Relaxed structures from a DFT study of N on O's site near the interface of amorphous HfO2 on amorphous InGaZn4O7

They can include metastable forms and reference structures, such as a clean host or a free molecule. Learned potentials proposed many of the starting structures, and made any amorphous part.

A periodic cell (Ga11Hf40In11NO156Zn44, charge +2, net moment 1 μB), relaxed in r2SCAN:
263
Lattice="11 0 0 0 11 0 0 0 26.5684" pbc="T T T"
O 0.162 6.891 0.308
O 2.998 6.441 0.687
Zn 5.607 1.799 0.931
O 6.965 8.846 0.885
In 1.425 2.199 0.993
Zn 7.3 6.91 0.991
O 9.865 9.133 0.95
O 6.134 5.372 1.255
Zn 0.243 10.455 1.288
O 1.257 4.23 1.615
O 5.215 0.009 1.661
Zn 2.69 8.096 1.726
Zn 10.306 7.313 1.947
Zn 4.459 5.855 2.034
O 1.865 9.701 2.021
O 10.845 1.299 2.178
In 8.319 9.616 2.313
Zn 3.405 10.81 2.341
O 5.459 2.939 2.43
O 2.677 1.638 2.571
Zn 6.922 4.131 2.602
O 8.511 6.99 2.552
O 7.987 0.696 2.844
O 8.831 3.773 2.767
Ga 9.259 2.01 2.944
O 4.128 7.554 2.949
Zn 1.441 4.965 3.33
Zn 6.068 0.471 3.616
O 3.465 5.187 3.617
O 0.119 6.425 3.587
In 3.808 3.042 3.702
Zn 1.012 1.705 3.798
Zn 5.319 8.697 3.821
O 6.971 9.533 3.921
O 10.04 9.166 3.992
In 8.951 5.584 4.097
O 4.158 10.343 4.166
O 1.787 3.356 4.532
O 6.97 4.841 4.499
O 2.118 8.232 4.615
O 10.062 1.8 4.683
Ga 3.444 6.783 4.725
Ga 0.291 7.937 4.686
O 5.182 1.944 4.905
Zn 10.19 10.887 4.889
O 1.311 0.172 5.145
Zn 8.203 8.85 5.234
Ga 2.734 9.897 5.2
Zn 6.422 3.305 5.483
O 5.04 7.431 5.533
O 8.225 7.033 5.703
O 10.059 4.902 5.809
Zn 1.061 4.59 5.944
Zn 6.461 6.084 6.046
Zn 9.604 3.018 6.189
O 2.435 5.995 6.23
O 8.935 10.318 6.291
O 0.058 7.852 6.519
O 6.059 10.735 6.501
Zn 4.737 1.137 6.618
Ga 1.235 1.345 6.637
O 7.787 2.392 6.739
O 5.375 4.522 6.83
Zn 5.323 8.962 6.797
O 3.269 9.355 6.924
Ga 7.669 0.482 6.997
O 0.513 2.987 6.99
O 2.921 1.056 7.325
In 9.478 6.49 7.341
Zn 3.728 5.22 7.545
Zn 1.972 7.641 7.538
Zn 10.409 9.502 7.528
O 0.078 0.362 7.682
O 7.686 5.425 8.005
O 6.361 8.247 8.309
O 5.253 1.98 8.399
In 6.59 3.617 8.406
Ga 2.657 10.432 8.451
O 10.776 5.58 8.716
O 1.319 9.132 8.74
O 7.744 0.277 8.802
Zn 0.689 3.875 8.779
O 3.448 6.899 8.811
O 9.409 8.327 8.782
O 2.648 4.126 8.878
Zn 3.372 2.322 9.126
Ga 0.236 0.949 9.431
Zn 4.645 8.325 9.438
Zn 5.746 0.528 9.575
In 6.765 6.44 9.577
O 4.186 10.216 9.565
O 2.055 0.781 9.767
O 10.68 2.614 9.827
In 7.721 9.336 9.796
O 5.337 4.904 9.975
O 7.352 3.129 10.403
In 3.297 5.522 10.445
Ga 10.306 5.946 10.436
In 10.953 8.963 10.391
O 10.133 10.897 10.399
Zn 8.242 1.361 10.451
O 8.456 6.152 10.849
O 6.077 8.009 10.82
O 4.077 2.113 10.985
O 0.579 7.114 11.069
O 6.869 10.989 11.088
Zn 5.569 3.366 11.341
In 3.337 0.021 11.492
O 8.951 8.909 11.508
Zn 8.433 4.287 11.58
O 10.426 4.578 11.69
Zn 10.764 2.654 11.779
O 1.593 9.816 11.878
O 2.286 4.624 12.053
O 3.736 6.923 12.058
Zn 2.107 7.992 12.158
O 9.072 1.631 12.283
Zn 9.402 10.671 12.256
Zn 2.748 2.696 12.359
Zn 8.3 7.41 12.506
Ga 5.181 7.999 12.529
O 4.698 9.777 12.557
Zn 6.363 10.833 12.938
O 1.026 1.849 12.959
Zn 0.572 5.508 13.018
O 5.127 4.059 13.126
O 3.72 1 13.417
O 6.553 7.09 13.381
O 8.168 4.152 13.501
Zn 3.469 5.163 13.6
Zn 1.045 10.922 13.661
O 6.528 1.674 13.759
Ga 8.255 2.324 13.842
O 9.576 6.714 13.805
O 1.406 7.171 13.755
Zn 6.468 5.146 13.902
O 10.221 10.022 13.883
Zn 10.753 8.167 14.298
O 7.16 9.649 14.273
O 2.944 3.263 14.358
Hf 4.794 2.302 14.648
O 10.94 4.311 14.575
Zn 4.077 10.326 14.565
O 4.524 8.273 14.699
O 2.183 9.803 14.842
Hf 1.139 2.75 14.965
O 9.329 1.581 15.142
Hf 9.267 5.293 15.228
O 3.092 5.824 15.42
Hf 2.595 7.791 15.377
Hf 8.753 10.357 15.372
O 7.247 5.947 15.536
Hf 6.523 7.907 15.482
O 0.961 0.925 15.608
O 4.75 0.748 15.985
O 5.064 3.837 16.01
O 8.181 3.803 16.146
O 0.654 8.048 16.122
O 8.479 8.39 16.082
O 7.538 0.526 16.51
O 10.226 10.07 16.687
O 1.858 3.374 16.797
Hf 1.303 10.329 16.831
O 9.78 6.069 16.984
O 5.373 6.642 16.963
O 5.893 9.175 16.992
Hf 8.765 2.134 17.137
Hf 3.39 4.726 17.098
O 2.931 8.853 17.141
Hf 6.606 4.794 17.286
Hf 10.134 8.04 17.451
Hf 5.834 0.136 17.613
O 10.255 3.567 17.985
O 1.927 0.744 18.085
Hf 4.495 8.021 18.128
O 7.247 2.911 18.235
O 10.156 1.121 18.314
O 2.982 6.349 18.335
Hf 0.926 2.372 18.488
O 4.908 4.378 18.462
O 7.675 5.894 18.628
O 0.43 9.365 18.629
O 8.775 8.739 18.899
O 7.459 0.33 18.97
Hf 9.567 5.192 19.041
O 4.71 9.969 18.97
O 0.158 6.718 19.063
O 5.073 1.602 19.178
O 2.322 3.896 19.204
Hf 9.325 10.687 19.526
O 5.6 7.498 19.829
Hf 4.216 3.379 20.049
Hf 1.777 5.787 19.99
Hf 7.193 2.083 20.166
O 8.6 3.728 20.332
Hf 7.646 7.804 20.252
Hf 1.12 9.098 20.422
O 0.688 2.127 20.543
Hf 4.384 0.105 20.551
O 10.9 4.741 20.636
O 2.402 10.608 20.648
O 8.926 1.225 20.806
O 2.619 7.706 20.781
O 8.895 6.466 20.851
O 5.963 3.529 21.05
O 10.798 10.52 21.019
O 3.614 5.144 21.111
O 3.479 1.849 21.314
O 8.343 9.621 21.292
O 6.199 0.624 21.37
Hf 9.976 2.831 21.468
Hf 4.691 7.499 21.652
O 10.918 8.021 21.837
O 4.677 9.556 21.925
Hf 1.655 1.004 21.968
O 6.681 8.146 22.145
O 1.379 5.881 22.223
Hf 10.175 5.972 22.342
O 5.807 6.047 22.671
Hf 6.632 10.196 22.69
O 8.009 2.684 22.757
Hf 6.684 4.215 22.837
Hf 9.899 9.947 22.836
O 1.376 9.796 22.89
O 10.896 1.294 23.027
Hf 2.962 4.774 23.022
O 1.994 3.096 23.13
O 10.379 4.036 23.081
Hf 1.523 7.74 23.191
O 8.282 5.611 23.343
O 3.526 7.154 23.328
O 4.726 3.735 23.477
O 8.31 0.004 23.592
O 8.828 8.342 23.782
O 2.692 0.746 23.886
O 5.74 0.888 24.022
Hf 7.06 7.239 24.03
O 10.965 6.835 24.167
Hf 4.183 2.024 24.34
Hf 0.173 2.829 24.504
Hf 7.838 1.693 24.643
O 6.226 9.114 24.572
O 10.713 9.726 24.792
O 2.56 5.501 24.906
Hf 1.74 10.339 24.948
O 7.124 3.741 24.975
O 2.061 8.338 25.091
Zn 8.764 4.879 25.207
O 5.567 6.387 25.33
O 9.598 1.99 25.356
Hf 3.724 7.118 25.445
Hf 9.969 8.006 25.554
O 10.532 4.473 25.669
O 1.723 3.154 25.775
O 8.291 6.787 25.819
N 3.794 10.14 25.928
O 4.619 2.76 26.116
Zn 5.687 4.465 26.113
O 1.128 0.481 26.415
O 7.038 0.853 26.364
Hf 5.963 10.155 26.37
Hf 1.212 5.208 26.455
O 4.119 8.944 26.558

A periodic cell (Ga11Hf40In11NO156Zn44, charge +1), relaxed in r2SCAN:
263
Lattice="11 0 0 0 11 0 0 0 26.5684" pbc="T T T"
O 7.022 0.702 0.008
In 2.546 2.62 0.528
O 2.984 6.59 0.586
O 10.887 7.047 0.652
Zn 10.824 0.025 0.765
O 9.503 9.516 0.926
O 4.433 0.314 0.956
O 6.304 9.111 0.976
Zn 7.211 7.225 1.13
O 1.713 9.956 1.097
Zn 5.784 1.925 1.2
O 1.614 4.407 1.221
O 6.091 5.623 1.38
Zn 2.639 8.331 1.411
In 7.806 10.482 1.684
Zn 4.302 5.972 1.977
Zn 10.037 7.951 2.197
O 10.294 1.132 2.283
Zn 2.958 10.949 2.253
O 2.46 1.818 2.455
O 5.175 3.229 2.48
O 8.685 3.972 2.729
Zn 6.723 4.347 2.722
O 7.304 1.289 2.762
O 8.322 7.228 2.766
O 3.978 7.783 2.782
Zn 5.404 8.95 2.907
Ga 8.928 2.199 3.025
Zn 1.365 5.108 2.99
Zn 0.711 1.934 3.433
O 3.349 5.381 3.608
O 0.075 6.423 3.637
O 6.953 9.795 3.605
In 3.581 3.182 3.768
O 4.05 10.521 3.829
O 10.225 9.106 3.918
In 8.915 5.675 4.093
Zn 5.922 0.463 4.223
O 1.508 3.532 4.278
O 6.944 4.892 4.61
O 2.133 8.384 4.581
Zn 8.233 8.765 4.639
Zn 10.204 10.937 4.621
O 9.824 1.882 4.672
Ga 3.45 6.963 4.672
Ga 0.365 7.885 4.751
O 1.307 0.329 4.987
O 4.913 2.115 5.03
Ga 2.772 10.064 5.101
Zn 6.274 3.389 5.542
O 5.007 7.457 5.534
O 8.19 7.167 5.692
Zn 0.945 4.705 5.788
O 9.956 4.975 5.841
O 8.887 10.349 6.024
Zn 6.425 6.186 6.067
Zn 9.514 3.099 6.193
O 2.35 6.073 6.212
O 6.044 10.899 6.22
Ga 1.154 1.383 6.541
O 0.047 7.875 6.557
Zn 4.646 1.225 6.742
Zn 5.382 9.025 6.655
O 7.705 2.436 6.75
O 3.412 9.651 6.795
Ga 7.702 0.499 6.883
O 0.473 3.046 6.886
O 5.326 4.577 6.912
In 9.413 6.557 7.331
Zn 10.219 9.569 7.338
O 2.805 1.189 7.361
Zn 3.643 5.266 7.508
O 0.042 0.355 7.618
Zn 1.837 7.544 7.623
O 7.648 5.472 8.02
O 6.32 8.33 8.26
In 6.56 3.633 8.437
Ga 2.673 10.482 8.403
O 5.206 1.997 8.466
O 7.684 0.246 8.696
Zn 0.649 3.894 8.689
O 10.742 5.615 8.705
O 9.396 8.402 8.719
O 1.414 9.133 8.715
O 3.418 6.892 8.819
O 2.607 4.149 8.897
Zn 3.3 2.342 9.189
Ga 0.233 0.935 9.373
Zn 4.628 8.337 9.364
Zn 5.745 0.534 9.597
In 6.756 6.432 9.618
O 4.187 10.235 9.552
O 2.033 0.758 9.787
O 10.688 2.607 9.786
In 7.703 9.334 9.763
O 5.346 4.881 10.042
In 10.96 8.961 10.288
O 10.106 10.897 10.348
Zn 8.28 1.325 10.428
O 7.37 3.092 10.414
In 3.297 5.508 10.465
Ga 10.319 5.913 10.455
O 6.064 8.003 10.788
O 8.466 6.108 10.878
O 4.075 2.074 11.023
O 0.575 7.128 11.028
O 6.905 10.976 11.068
Zn 5.581 3.327 11.378
O 8.957 8.871 11.473
In 3.349 10.965 11.509
Zn 8.451 4.244 11.625
O 10.456 4.539 11.703
Zn 10.793 2.601 11.752
O 1.597 9.786 11.895
O 2.318 4.582 12.099
O 3.731 6.913 12.051
Zn 2.073 7.947 12.176
Zn 9.45 10.611 12.249
O 9.106 1.577 12.301
Zn 2.763 2.64 12.399
Zn 8.353 7.386 12.539
Ga 5.203 7.939 12.525
O 4.745 9.722 12.565
Zn 6.409 10.768 12.941
O 1.038 1.79 12.961
Zn 0.589 5.415 13.078
O 5.164 3.992 13.18
O 6.581 7.031 13.383
O 3.759 0.908 13.462
O 8.204 4.077 13.55
Zn 3.494 5.064 13.657
Zn 1.069 10.835 13.691
O 6.569 1.595 13.798
O 1.423 7.086 13.777
Ga 8.304 2.246 13.888
Zn 6.508 5.089 13.942
O 9.583 6.641 13.869
O 10.234 9.942 13.889
O 7.206 9.587 14.296
O 2.973 3.164 14.389
Zn 10.777 8.089 14.36
O 10.954 4.232 14.623
Zn 4.104 10.236 14.594
Hf 4.833 2.21 14.699
O 4.553 8.195 14.735
O 2.208 9.687 14.871
Hf 1.15 2.649 14.983
O 9.356 1.507 15.211
Hf 9.286 5.212 15.31
Hf 2.622 7.678 15.419
Hf 8.79 10.3 15.408
O 3.14 5.722 15.47
Hf 6.546 7.843 15.527
O 1.014 0.816 15.617
O 7.273 5.874 15.584
O 4.798 0.668 16.047
O 5.124 3.737 16.08
O 8.496 8.322 16.136
O 8.204 3.72 16.237
O 0.687 7.904 16.178
O 7.566 0.445 16.571
O 10.294 9.946 16.664
O 1.873 3.257 16.794
Hf 1.351 10.216 16.864
O 5.442 6.572 17.04
O 5.919 9.099 17.037
O 9.804 5.979 17.081
Hf 3.413 4.592 17.163
O 2.955 8.74 17.183
Hf 8.762 2.043 17.276
Hf 6.634 4.722 17.381
Hf 10.145 7.97 17.502
Hf 5.878 0.067 17.689
O 2.021 0.608 18.096
O 10.296 3.461 18.083
Hf 4.521 7.924 18.2
O 10.217 0.983 18.308
O 7.336 2.94 18.409
O 3.013 6.215 18.354
Hf 0.979 2.22 18.492
O 4.941 4.285 18.532
O 0.428 9.293 18.691
O 7.735 5.869 18.773
O 7.584 0.38 19.036
O 8.798 8.676 18.959
O 4.771 9.875 19.018
O 5.117 1.494 19.228
O 2.391 3.765 19.162
Hf 9.649 5.082 19.166
O 0.224 6.665 19.21
Hf 9.408 10.617 19.646
O 5.616 7.383 19.885
Hf 4.23 3.225 20.113
Hf 1.872 5.634 20.069
Hf 7.689 7.584 20.229
Hf 7.315 2.064 20.377
O 0.77 1.86 20.479
O 8.761 3.647 20.498
Hf 1.142 8.828 20.455
Hf 4.443 0.003 20.612
O 0.051 4.593 20.704
O 2.743 7.506 20.709
O 2.499 10.292 20.791
O 9.078 1.177 20.924
O 9.009 6.349 20.949
O 5.97 3.53 21.088
O 10.952 10.367 21.122
O 3.449 1.677 21.32
O 3.456 4.812 21.293
O 8.456 9.58 21.345
O 6.262 0.559 21.448
Hf 10.261 2.741 21.536
Hf 4.719 7.462 21.745
O 4.883 9.476 21.914
Hf 1.67 0.725 22.031
O 0.003 7.908 22.003
O 6.839 7.94 22.133
O 1.368 5.807 22.38
Hf 10.19 5.857 22.496
Hf 6.837 10.013 22.596
O 7.699 2.531 22.797
O 1.475 2.887 22.758
O 5.65 6.007 22.829
Hf 6.497 4.171 22.966
Hf 10.059 9.969 23.004
O 10.836 1.069 23.08
O 10.207 3.91 23.218
Hf 2.687 4.385 23.171
O 1.347 9.695 23.23
O 3.527 7.647 23.41
O 4.602 3.549 23.538
O 8.235 5.54 23.5
Hf 1.49 7.634 23.462
O 8.339 10.941 23.676
O 8.96 8.355 23.846
O 2.692 0.65 23.927
Hf 7.18 7.198 24.163
O 5.738 0.695 24.297
O 10.845 6.647 24.44
O 6.261 9.052 24.463
Hf 7.715 1.6 24.624
Hf 0.348 2.468 24.627
Hf 4.127 1.902 24.655
O 2.466 5.743 24.736
O 2.345 3.142 25.046
O 7.063 3.666 25.042
Zn 9.043 4.254 24.955
O 10.715 9.943 25.1
O 9.444 2.137 25.307
O 5.631 6.4 25.406
Hf 3.839 7.202 25.377
O 1.65 8.162 25.415
Hf 1.956 10.285 25.402
O 10.882 4.229 25.702
Hf 9.943 8.161 25.703
O 3.85 9.115 25.945
Hf 5.522 10.277 25.919
O 8.173 7.217 26.008
O 0.96 1.106 26.122
N 3.679 0.599 26.278
Zn 5.823 4.6 26.268
Hf 1.061 5.712 26.3
O 4.686 3.009 26.389

A periodic cell (Ga11Hf40In11NO156Zn44, charge +1), relaxed in r2SCAN:
263
Lattice="11 0 0 0 11 0 0 0 26.5684" pbc="T T T"
O 4.039 9.056 0.071
O 2.982 6.659 0.61
O 10.898 7.095 0.564
In 1.493 2.584 0.852
O 6.664 8.944 0.921
O 9.697 9.498 0.917
Zn 7.334 7.112 1.146
Zn 0.108 10.844 1.064
O 6.159 5.561 1.343
O 5.158 0.065 1.422
O 1.416 4.576 1.405
Zn 5.904 1.862 1.456
Zn 2.697 8.388 1.62
O 1.788 10.023 1.606
In 7.973 10.492 1.627
Zn 4.404 6.071 1.932
O 10.862 1.652 2.001
Zn 3.328 0.107 2.126
Zn 10.152 7.947 2.196
O 7.794 1.45 2.323
O 2.638 1.903 2.468
Zn 5.47 9.236 2.567
O 5.442 3.252 2.669
O 8.909 4.159 2.683
Zn 6.937 4.412 2.722
Ga 9.288 2.389 2.771
O 8.405 7.289 2.799
O 4.206 7.844 2.839
Zn 1.456 5.217 3.187
O 3.45 5.46 3.578
O 0.115 6.554 3.632
O 7.032 9.986 3.578
Zn 0.984 1.872 3.706
In 3.73 3.265 3.746
O 10.252 9.206 3.926
O 4.044 10.567 3.951
In 9.046 5.747 4.134
Zn 5.808 0.314 4.395
O 1.7 3.581 4.398
O 9.97 1.898 4.505
O 2.198 8.384 4.54
Zn 8.211 8.744 4.5
O 7.109 4.904 4.648
Ga 3.612 7.05 4.62
Zn 10.156 10.971 4.726
Ga 0.41 7.992 4.766
O 1.313 0.336 5.072
O 4.997 2.084 5.056
Ga 2.773 10.06 5.13
Zn 6.357 3.382 5.468
O 8.285 7.229 5.683
O 5.075 7.417 5.672
Zn 1.059 4.723 5.903
O 10.066 4.991 5.857
Zn 9.574 3.096 6.097
Zn 6.535 6.168 6.108
O 8.895 10.4 6.094
O 2.416 6.124 6.232
O 6.026 10.872 6.373
Ga 1.199 1.373 6.635
O 0.113 7.952 6.571
O 7.781 2.44 6.721
Zn 5.381 9.007 6.733
Zn 4.687 1.316 6.792
Ga 7.706 0.525 6.938
O 0.484 3.024 6.904
O 5.357 4.525 6.875
O 3.323 9.532 6.851
In 9.478 6.596 7.332
O 2.861 1.157 7.408
Zn 10.215 9.585 7.364
Zn 3.717 5.312 7.483
Zn 2.003 7.683 7.544
O 0.094 0.333 7.687
O 7.639 5.542 7.964
O 6.362 8.357 8.332
In 6.601 3.667 8.409
O 5.248 2.036 8.514
Ga 2.687 10.482 8.453
O 7.717 0.286 8.748
Zn 0.656 3.896 8.709
O 10.703 5.581 8.72
O 9.419 8.409 8.744
O 3.5 6.917 8.831
O 1.471 9.12 8.81
O 2.62 4.167 8.875
Zn 3.325 2.376 9.213
Ga 0.251 0.939 9.434
Zn 4.652 8.373 9.435
Zn 5.763 0.564 9.637
In 6.75 6.473 9.6
O 4.214 10.267 9.581
O 2.053 0.788 9.829
O 10.695 2.613 9.811
In 7.725 9.36 9.794
O 5.359 4.907 10.025
In 10.97 8.96 10.303
Zn 8.293 1.359 10.43
O 7.383 3.124 10.398
In 3.303 5.525 10.442
O 10.12 10.895 10.386
Ga 10.304 5.925 10.458
O 6.069 8.014 10.845
O 8.45 6.128 10.863
O 4.085 2.103 11.039
O 0.571 7.12 11.042
O 6.924 10.993 11.099
Zn 5.586 3.362 11.35
O 8.963 8.88 11.495
In 3.339 10.992 11.52
Zn 8.435 4.271 11.616
O 10.433 4.557 11.713
Zn 10.786 2.63 11.774
O 1.594 9.799 11.912
O 2.303 4.595 12.069
O 3.727 6.901 12.083
Zn 2.077 7.959 12.154
O 9.101 1.598 12.297
Zn 9.44 10.629 12.262
Zn 2.75 2.667 12.399
Zn 8.315 7.393 12.521
Ga 5.181 7.961 12.561
O 4.728 9.752 12.579
O 1.026 1.819 12.983
Zn 6.405 10.777 12.95
Zn 0.589 5.434 13.057
O 5.147 4.007 13.159
O 6.567 7.042 13.399
O 3.717 0.947 13.458
O 8.182 4.096 13.539
Zn 3.49 5.114 13.608
Zn 1.055 10.868 13.687
O 6.548 1.611 13.79
O 9.559 6.655 13.843
O 1.4 7.111 13.752
Ga 8.279 2.262 13.863
Zn 6.483 5.1 13.933
O 10.224 9.967 13.905
Zn 10.749 8.105 14.318
O 7.182 9.598 14.31
O 2.955 3.211 14.4
O 10.945 4.251 14.618
Zn 4.09 10.267 14.588
Hf 4.811 2.236 14.673
O 4.54 8.213 14.707
O 2.192 9.732 14.865
Hf 1.146 2.682 15.002
O 9.319 1.515 15.188
Hf 9.267 5.233 15.274
O 3.113 5.756 15.432
Hf 2.598 7.716 15.376
Hf 8.775 10.293 15.416
Hf 6.535 7.846 15.518
O 0.975 0.85 15.634
O 7.248 5.883 15.58
O 4.778 0.686 16.019
O 5.1 3.765 16.044
O 0.658 7.931 16.13
O 8.493 8.316 16.114
O 8.18 3.743 16.203
O 7.569 0.432 16.596
O 10.26 9.968 16.717
O 1.858 3.291 16.835
Hf 1.322 10.237 16.863
O 5.378 6.558 17.005
O 5.897 9.089 17.032
Hf 3.388 4.641 17.114
O 9.772 5.974 17.053
O 2.928 8.754 17.143
Hf 8.754 2.073 17.206
Hf 6.598 4.709 17.337
Hf 10.156 7.941 17.488
Hf 5.841 0.056 17.665
O 10.265 3.474 18.04
O 1.934 0.645 18.122
Hf 4.473 7.925 18.165
O 10.135 1.01 18.344
O 7.258 2.848 18.322
O 2.96 6.223 18.343
Hf 0.916 2.263 18.536
O 4.893 4.281 18.496
O 7.679 5.833 18.726
O 0.49 9.223 18.655
O 8.795 8.62 18.926
O 4.685 9.891 18.973
O 7.431 0.24 19.068
Hf 9.577 5.074 19.139
O 5.101 1.506 19.236
O 0.158 6.608 19.158
O 2.305 3.784 19.257
Hf 9.301 10.584 19.569
O 5.569 7.357 19.829
Hf 4.198 3.257 20.085
Hf 1.783 5.664 20.053
Hf 7.631 7.583 20.208
Hf 7.194 1.984 20.31
O 8.638 3.599 20.387
Hf 1.118 8.907 20.469
O 0.635 1.973 20.554
Hf 4.389 10.995 20.585
O 2.657 7.542 20.689
O 2.416 10.403 20.721
O 10.911 4.621 20.751
O 8.945 1.098 20.88
O 8.932 6.331 20.919
O 10.795 10.35 21.04
O 5.912 3.446 21.119
O 3.391 1.724 21.233
O 3.555 4.998 21.236
O 8.291 9.467 21.274
O 6.162 0.531 21.511
Hf 9.994 2.714 21.571
Hf 4.662 7.311 21.677
O 4.792 9.385 21.805
Hf 1.647 0.853 21.969
O 10.92 7.902 21.998
O 6.713 7.827 22.117
O 1.367 5.827 22.333
Hf 10.154 5.848 22.447
Hf 6.687 9.901 22.586
O 7.868 2.542 22.718
O 5.601 5.859 22.833
O 1.723 3.043 22.945
Hf 9.899 9.847 22.869
O 10.863 1.129 23.046
Hf 6.547 4.066 22.978
O 1.374 9.689 23.01
Hf 2.869 4.575 23.128
O 10.28 3.912 23.227
O 8.215 5.459 23.428
O 3.518 7.543 23.357
Hf 1.47 7.62 23.407
O 8.254 10.885 23.53
O 4.592 3.456 23.635
O 8.798 8.245 23.767
O 2.613 0.786 23.885
Hf 7.064 7.058 24.134
O 10.872 6.666 24.434
O 5.685 0.741 24.454
O 6.115 8.907 24.469
Hf 7.765 1.509 24.629
Hf 0.436 2.512 24.571
O 2.52 5.744 24.779
O 10.609 9.744 24.82
Hf 4.085 1.98 24.856
Zn 9.087 4.2 24.948
O 7.1 3.603 24.996
Hf 1.69 10.336 24.988
O 9.497 2.171 25.21
O 1.81 8.257 25.317
O 5.496 6.304 25.402
Hf 3.836 7.389 25.387
O 2.336 2.957 25.526
Hf 9.827 8.071 25.642
N 3.673 10.14 25.646
O 10.967 4.196 25.753
O 8.159 6.982 25.927
Hf 5.73 10.229 26.026
O 0.846 0.908 26.064
O 7.426 0.384 26.321
Zn 5.835 4.478 26.282
Hf 1.125 5.745 26.352
O 4.976 2.7 26.476
